- ordered Ga0.75Al0.25P [P3m1]: r²SCAN calculated smallest direct gap 1.889 eV
- anticotunnite dilithium oxide, -0.8% [100] uniaxial strain: GLLB-SC calculated smallest direct gap 9.576 eV
- Ca4SeSF4 [C2/m]: HSE06 calculated smallest direct gap 4.228 eV
- L21 AlRu2Nb: HSE06 (remark: doubtful) calculated smallest direct gap 0.581 eV
- Y2Ba2O5 [C2/m], -1.5% [100] uniaxial strain: PBEsol calculated smallest direct gap 2.976 eV
- InScSe2 [P63/mmc], -2% equibiaxial strain in (0001): HSE06 calculated smallest direct gap 1.886 eV, strain energy Es 5.891 meV atom⁻¹, avg. in-plane stress (+ = tension) -1.910 GPa
- BeOsSn [I4mm]: mBJ (remark: doubtful: the gap is so narrow that the bands may be crossed or inverted) calculated smallest direct gap 1.200 eV
- CdCN2 [R-3m], +1.2% shear strain between [11-20] and [1-100]: PBEsol calculated smallest direct gap 2.358 eV